{"formula": "amorphous InGaZnO4 of low density (5.53 g/cm³)", "case": "O atom (bonded to 1 In and 2 Ga at 1.81 to 2.14 Å), defect-free, quenched sample 1", "xc": "HSE06 on r²SCAN geometries", "remark": "such values missed their lab check; a learned potential made the glass", "¹⁷O quadrupole coupling constant (C_Q) [MHz]": 4.63}
{"formula": "non-crystalline In–Ga–Zn oxide with [In]:[Ga]:[Zn] = 2:1:1", "case": "O atom (bonded to 2 In and 2 Zn; 3.70 Å from the defect) at interstitial H (charge +1; as a hydroxyl; nearest metals Zn at 2.4 Å, Ga at 2.5 Å, In at 2.7 Å, Zn at 2.8 Å and Ga at 3.1 Å)", "xc": "LAK on r²SCAN geometries", "remark": "such values missed their lab check; a learned potential made the glass; the sign means little, as η is near 1", "¹⁷O quadrupole coupling constant (C_Q) [MHz]": -2.56}
{"formula": "elementary step H2* → 2H* on Ru(0001) in the presence of 9.8 CO* per nm²", "case": "surface cell area 1.02 nm²", "xc": "harmonic transition-state theory on r²SCAN+rVV10//rev-vdW-DF2", "remark": "the same calculation in rev-vdW-DF2 missed its lab check on clean surfaces' barriers", "log10 k_fwd (s⁻¹) at 200 °C": 13.0, "log10 k_fwd (s⁻¹) at 300 °C": 13.1, "log10 k_fwd (s⁻¹) at 400 °C": 13.1, "log10 of the reverse rate constant in s⁻¹ at 300 °C, per site at unit coverages": 7.3, "base-10 logarithm of the reaction probability per incident gas molecule at 300 °C, if not blocked by the layer": 0.0}
{"formula": "atomic fluorine occupying a subsurface interstice of aluminum/nickel-terminated NiAl(110)", "case": "areal fluorine concentration 1.4 nm⁻², lowest-energy configuration with the atom in the first 2.15 Å below the surface", "xc": "rev-vdW-DF2", "h_F above the clean-surface top atomic plane [Å]": -1.23, "d_min(F–Al) [Å]": 1.84, "d_min(F–Ni) [Å]": 2.11, "Bader charge of the fluorine atom [e]": -0.98}
{"formula": "bixbyite Dy2O3", "case": "germanium dopant on a dysprosium site, on the 8a site with 6 O neighbours at a mean 2.28 Å, in the growth that favours it most, with chemical potentials relative to the elements of 0 eV for Ge and -4.83 eV for Dy", "xc": "r²SCAN with HSE06 band edges", "remark": "the guest's 4f shell is frozen; not checked against measurements", "charge-state +1 formation energy (EF at the VB maximum) [eV]": -1.71, "charge-state 0 formation energy (EF at the VB maximum) [eV]": 2.46, "charge-state -1 formation energy (EF at the VB maximum) [eV]": 5.46, "midgap formation energy [eV]": 1.02}
{"formula": "F at the Σ11 (113)[1-10] symmetric tilt grain boundary of fcc Rh", "case": "Γ = 1/0.84 atoms/nm²", "xc": "RPBE", "remark": "only its sign in r2SCAN was checked against measurements", "change in ideal work of separation per segregant atom, Rice-Wang thermodynamic model, segregant remaining at its as-fractured site (negative if embrittling) [eV]": -2.52}
{"formula": "H-terminated Ge(001)-(2×1)", "case": "reaction SiH2Cl2(g) + H* → SiHCl2* + H2(g) (exchange with a surface group; the two bonds swap partners) at a surface Ge atom, 2.56 nm² surface cell", "xc": "rev-vdW-DF2//r²SCAN+rVV10", "remark": "not checked against measurements; a lower path may exist", "ΔE‡ (from the adsorbed state) [eV]": 2.03, "energy of the transition state above the separated reactants [eV]": 1.79, "reverse barrier from the adsorbed products [eV]": 2.30, "effective energy barrier including the desorption step (largest climb from any state to any later state) [eV]": 2.03}
{"formula": "cubic AlAs (aluminum arsenide)", "sg": "F-43m", "case": "(111) intrinsic stacking fault, εzz = +3% (z ∥ plane normal), enthalpy at the corresponding fixed σzz, repeat distance 47 Å", "xc": "r2SCAN meta-GGA", "remark": "not checked against measurements; a shift away from the gap comes only from the repetition", "theoretical band-gap shrinkage [eV]": -0.012, "valence band maximum relative to that of the perfect crystal [eV]": 0.020, "conduction band offset relative to the perfect crystal (positive upward) [eV]": 0.032}
{"formula": "CH3-functionalized a-SiO2 with 4.1 Si-CH3 sites per nm²", "case": "surface C atom (bonded to 3 H, and to N of the adsorbate; 2.4 Å above the adsorbate-free surface's top heavy atom) beside reacted NF3 (split into CH3F2N (with CH3 from the slab, with no bond to the surface) and F (on Si)), at a coverage of 0.69/nm²", "xc": "PBEsol ΔSCF on r²SCAN+rVV10 geometries", "remark": "its lab check passed, but had no case like this; one small patch, and a learned potential made the glass; other products may be lower", "binding energy Eb of the carbon 1s level with respect to the vacuum level of the surface without adsorbates (calibrated to one measured line) [eV]": 291.85}
{"formula": "splitting of adsorbed HfI3 into adsorbed HfI2 and one iodine adatom on the silicon-terminated (210) face of HfSi (axis lengths b < c < a)", "xc": "rev-vdW-DF2", "dTS(Hf-I), breaking bond [Å]": 4.19, "TS imaginary mode frequency with a frozen slab (absolute value) [cm^-1]": 25, "Bader charge on the adsorbate in the transition state (net) [e]": -0.37, "ΔZPE‡ (forward) [eV]": -0.01}
{"formula": "amorphous In-Ga-Zn oxide (In:Ga:Zn = 2:1:2)", "case": "O atom (bonded to 1 In and 2 Ga; 3.67 Å from the defect) at interstitial H (charge +1; as a hydroxyl; nearest metals In at 2.5 Å, Ga at 2.7 Å, In at 2.7 Å, In at 2.9 Å and Ga at 2.9 Å)", "xc": "HSE06 on r²SCAN geometries", "remark": "such values missed their lab check; a learned potential made the glass", "¹⁷O quadrupole coupling constant (C_Q) [MHz]": 4.68}
{"formula": "the gas-phase dissociation PtHMe3 → PtHMe2 + CH3", "xc": "B2GP-PLYP-D3(BJ)//ωB97X-D3(BJ)", "remark": "not checked against measurements", "ΔE_diss(0 K) [eV]": 1.87}
{"formula": "free-standing (10-11) film of 2 cation layers cut from hexagonal (P-3m1) La2O3", "case": "pristine surface, indexed using lattice parameters 3.9, 3.9 and 6.1 Å", "xc": "r²SCAN+rVV10", "remark": "not checked against measurements; the film left that phase as it relaxed, and what it became depends on the search", "average Bader charge per cation in cation layer 1 from each surface, both sides averaged [e]": 2.07}
{"formula": "zinc-blende indium(III) phosphide", "case": "O-for-P substitution (O_P), defect charge -1, conc. 1E20 cm-3, temp. 300 K, relaxation-time approx., w/o free-carrier scattering", "xc": "r²SCAN + T-matrix and Boltzmann transport", "remark": "this method missed its lab check on dopants that give free carriers; the defect's scattering is probably a little low", "phonon frequency f_50 at 50% of the accumulated κph [THz]": 1.2, "phonon mean free path ℓ at which the normalised accumulated κ is 50% [nm]": 400}
{"formula": "cyclo[CCCH(O)CHCH]* → CHCHCCCHO* on Mo(321)", "xc": "rev-vdW-DF2", "remark": "this method missed its lab check", "activation energy from the adsorbed reactant [eV]": 0.40}
{"formula": "isolated slab with 6 metal-atom layers built from bulk ferroelectric Pca21 ZrO2 in the (001) orientation", "case": "1 by 2 cell, polar axis c, positive face gains 3 F⁻ and negative face has as many O swapped out for F per 53 Å² cell", "xc": "r²SCAN on r²SCAN+rVV10 geometries", "remark": "not checked against measurements", "polymorph energy of the bulk from which the slab was cut, measured from the monoclinic (P21/c) bulk [meV per cation]": 50.0, "vacuum level on the side the polarization points toward minus that on the opposite side [eV]": -0.31}
{"formula": "reaction Ir(Cp)* → Ir* + (Cp)* on Al/Ir-terminated IrAl(110)", "xc": "optB88-vdW//rev-vdW-DF2", "remark": "this method puts whole depositions too far uphill", "ΔEr (each adsorbed species calculated separately) [eV]": 1.03}
{"formula": "cubic GaP (gallium(III) phosphide)", "sg": "F-43m", "case": "Y substituting for Ga at the (111) coherent twin boundary, twinned by rotation, not reflection, net charge 0", "xc": "r²SCAN (VASP)", "relaxation volume far from the fault [Å^3]": 19.3}
{"formula": "gas-phase reaction Mo(C4H6)(CO)4 → Mo(CO)4 + butadiene", "case": "C4H6: butadiene", "xc": "ωB97M-V//PBE0-D3(BJ)", "remark": "not checked against measurements", "bond dissociation enthalpy at 298 K [kJ mol⁻¹]": 210.8, "reaction Gibbs free energy at 298 K and 1 bar [kJ mol⁻¹]": 154, "reaction Gibbs free energy at 500 K and 1 bar [kJ mol⁻¹]": 115, "reaction Gibbs free energy at 700 K and 1 bar [kJ mol⁻¹]": 76}
{"formula": "orthorhombic Pca2_1 Hf0.5Zr0.5O2:Al (6.25% of cation sites) with compensating vacancies on 1.56% and additional uncompensated vacancies on 3.12% of the O sites", "case": "fully relaxed (zero stress), one Hf15Zr15Al2O61 SQS realization, single ferroelectric domain, Voigt axes 1 ∥ long lattice vector and 3 ∥ P counted from fluorite", "xc": "DFT-LDA", "remark": "not checked against measurements", "elastic modulus C11 [GPa]": 383, "elastic modulus C22 [GPa]": 386, "elastic modulus C33 [GPa]": 372, "elastic modulus C23 [GPa]": 135, "elastic modulus C13 [GPa]": 127, "elastic modulus C12 [GPa]": 157}
{"formula": "4H-silicon carbide", "sg": "P6_3mc", "case": "Ni-for-Si substitution (Ni_Si), 4H polytype, charge -2, spin 1, on the hexagonal site of Si, about C3v symmetry, nucleus: Si with 4 C at 1.83 to 1.91 Å, 3.06 Å from the atom with the most spin, mean of 6 alike", "xc": "HSE06 hybrid DFT", "remark": "the isotropic part lacks core polarization", "²⁹Si HFC Axx (principal value of smallest magnitude) [MHz]": 0.12, "middle principal silicon-29 HFC value by magnitude [MHz]": -0.59, "²⁹Si HF tensor principal value Aii (largest in magnitude) [MHz]": -0.95}
{"formula": "3-atom Ru nucleus on a Ta(110) substrate", "case": "most stable configuration found, no reaction with the surface", "xc": "RPBE", "remark": "the same calculation in r2SCAN+rVV10 missed its lab check", "Eb/n relative to isolated adatoms (positive = attractive) [eV]": -0.15, "energy to remove one atom from the cluster as an isolated adatom [eV]": -0.17, "formation energy per atom relative to the bulk metal [eV]": -0.28, "average energy per atom needed to remove all atoms of the cluster from the surface to vacuum as free atoms [eV]": 6.26}
{"formula": "gas-phase dissociative ionization e⁻ + SiMeI → SiI⁺ + CH3 + 2 e⁻", "xc": "B2GP-PLYP-D3(BJ)//ωB97X-D3(BJ)", "remark": "not checked against measurements", "Eth (thermochemical, 0 K) [eV]": 10.09}
{"formula": "amorphous gallium-zinc oxide (5:1 Ga:Zn)", "case": "O atom (neighbours Ga at 1.86 Å (which has 3 O), Ga at 1.96 Å (5 O), Ga at 2.05 Å (6 O), Ga at 2.19 Å (5 O); 2.83 Å from the defect) at an O vacancy (charge +1; the missing O was bonded to 3 Ga; nearest metals Ga at 1.8 Å, Ga at 2.0 Å, Ga at 2.3 Å, Ga at 3.2 Å and Ga at 3.7 Å)", "xc": "r2SCAN meta-GGA", "remark": "not checked against measurements; a learned potential made the glass; this form is never the stable one in HSE06", "¹⁷O isotropic hfcc [MHz]": -63.4, "smallest-magnitude ¹⁷O A-tensor principal component [MHz]": -53.9, "principal ¹⁷O hyperfine coupling constant of intermediate magnitude [MHz]": -54.1, "largest-magnitude principal value of the ¹⁷O hyperfine tensor [MHz]": -82.2}
{"formula": "bare Cu(100)", "case": "ordered monolayer of the phosphonic acid C2H7O3P (R-PO(OH)2 → RPO3H* + ½ H2, R = ethyl), 4.51 molecules per nm², 2 per cell", "xc": "r²SCAN+rVV10 on rev-vdW-DF2 geometries", "remark": "this kind of calculation missed its lab check; such changes were mostly too negative", "work function change upon coating [eV]": -1.38}
{"formula": "non-crystalline In–Ga–Zn oxide with [In]:[Ga]:[Zn] = 4:2:3", "case": "Ga atom (bonded to 5 O; 3.36 Å from the defect) at an O vacancy holding one H (charge -1; as H on metal; the missing O was bonded to 3 In and 1 Zn; nearest metals In at 2.2 Å, In at 2.2 Å, Zn at 2.3 Å, In at 2.3 Å and Ga at 3.2 Å)", "xc": "r2SCAN meta-GGA", "remark": "not checked against measurements; a learned potential made the glass; it may ionize in a larger cell; metals trap two of the electrons, and in HSE06 such forms are almost never as stable as charge +1; without the cell's charged background, about 0.2 eV higher per unit of positive charge; with the core hole its sign may differ", "initial-state Ga 1s core-level shift (CLS) from the mean Ga binding energy in the defect-free film [eV]": 0.41, "ΔEB(Ga 1s, initial state) with respect to the same site in the defect-free cell [eV]": 0.23}
{"formula": "non-crystalline In–Ga–Zn oxide with [In]:[Ga]:[Zn] = 2:3:1", "case": "In atom (bonded to 6 O at 2.08 to 2.28 Å), no defects, quench #2", "xc": "LAK on r²SCAN geometries", "remark": "such values missed their lab check, which had only other elements; a learned potential made the glass", "nuclear quadrupole interaction constant C_Q(¹¹⁵In) [MHz]": 188}
{"formula": "the aqueous equilibrium [VO2Cl(OH)]⁻ ⇌ [VO3Cl]²⁻ + H⁺", "xc": "r²SCAN-D4/SMD//B3LYP-D4 with no outer waters and a literature proton hydration energy", "remark": "the same calculation in ωB97M-V/SMD missed its lab check; the method's mean absolute error on like measurements is 4.0 log units", "pKa (25 °C)": 12.1}
{"formula": "Si(100)-(2×1) surface with all dimers doubly occupied by Br (one per dimer atom)", "case": "one impact of a neutral 25 eV Ar atom, incident along the normal, on a line that passes 0.53 Å from Si 2.5 Å below the top and 1.39 Å from Si 3.8 Å below the top, slab at 0 K, depths below the host's highest atom, negative above it", "xc": "r²SCAN molecular dynamics", "remark": "one trajectory, not a mean", "slab kinetic energy at 1.2 fs [eV]": 0.00, "slab kinetic energy at 7.1 fs [eV]": 0.00, "slab kinetic energy at 13 fs [eV]": 0.00, "slab kinetic energy at 19 fs [eV]": 0.02, "slab kinetic energy at 25.2 fs [eV]": 0.12, "slab kinetic energy at 31.6 fs [eV]": 0.43}
{"formula": "3-atom Rh nucleus on an Ag(111) substrate", "case": "most favorable lying-down configuration", "xc": "r²SCAN+rVV10", "d_min(Rh-Rh) in the cluster [Å]": 2.48, "shortest distance to a surface Ag atom [Å]": 2.63, "cluster net charge from Bader analysis [e]": -0.20, "sum of the Hirshfeld spin moments of the cluster atoms [μ_B]": 3.3, "E_adh, frozen free-cluster reference (positive = bound) [eV]": 5.74}
{"formula": "diamond (carbon)", "case": "Cd on a lattice site (Cd_C), charge state -2", "xc": "r2SCAN meta-GGA", "on-site IFC of Cd (isotropic) [eV/Å²]": 42.5}
{"formula": "W_5 on β-Si3N4(10-10) (4.5 NH2 nm⁻² and 4.5 NH nm⁻²)", "case": "most stable configuration found, no reaction with the surface", "xc": "rev-vdW-DF2", "remark": "the same calculation in r2SCAN+rVV10 missed its lab check; rests on an intact structure that is metastable against reacting with the surface", "formation energy per atom relative to the bulk metal [eV]": 3.23, "average energy per atom needed to remove all atoms of the cluster from the surface to vacuum as free atoms [eV]": 5.51, "dissociation energy into adsorbed 3-atom and 2-atom clusters [eV]": 6.31}